Calculated properties

With DFT (r2SCAN), we obtain for interstitial Cu in Sr4Ti3O10 (I4/mmm) a relaxation volume of one Cu interstitial of 14.8 Å^3 and a net cell magnetic moment change ΔM for one added Cu atom of 0.00 μB.

With DFT (r2SCAN), we obtain for interstitial Cu in Ni9GaB8 (Cmcm) (remark: with one B atom pushed out of its site) a relaxation volume of one Cu interstitial of 14.3 Å^3.

Calculations on interstitial Cu (Cu_i) in Sc3MoN4 (scandium molybdenum nitride) (P2/c) with DFT (r2SCAN) yield a relaxation volume of one Cu interstitial of 20.7 Å^3 and a net cell magnetic moment change ΔM for one added Cu atom of 0.00 μB.

With DFT (r2SCAN), we obtain for interstitial Cu (Cu_i) in HfNbO4 (hafnium niobium oxide) (I41md) a relaxation volume of one Cu interstitial of 8.2 Å^3 and a net cell magnetic moment change ΔM for one added Cu atom of 0.55 μB.

With DFT (r2SCAN), we obtain for interstitial Cu (Cu_i) in c-Zr3N4 a relaxation volume of one Cu interstitial of 26.0 Å^3 and a net cell magnetic moment change ΔM for one added Cu atom of 0.00 μB.

Calculations on interstitial Cu in CdZn3Se4 (P-43m) with DFT (r2SCAN) yield a relaxation volume of one Cu interstitial of 15.1 Å^3 and a net cell magnetic moment change ΔM for one added Cu atom of 0.00 μB.

Calculations on interstitial Cu in PtSi64 (R-3m) with DFT (r2SCAN) yield a relaxation volume of one Cu interstitial of 6.0 Å^3 and a net cell magnetic moment change ΔM for one added Cu atom of 0.00 μB.

Calculations on interstitial Cu in Ba4(CN2)N2 (Pnma) with DFT (r2SCAN) yield a relaxation volume of one Cu interstitial of 11.2 Å^3 and a net cell magnetic moment change ΔM for one added Cu atom of 0.00 μB.

Calculations on interstitial Cu (Cu_i) in orthorhombic PbZrO3 with BEEF-vdW yield a relaxation volume of one Cu interstitial of 14.9 Å^3 and a net cell magnetic moment change ΔM for one added Cu atom of 0.00 μB.

With DFT (r2SCAN), we obtain for interstitial Cu (Cu_i) in Fe4AlSi3 (iron aluminum silicide) (P4/mmm) (remark: with one Fe atom pushed out of its site) a relaxation volume of one Cu interstitial of 24.9 Å^3.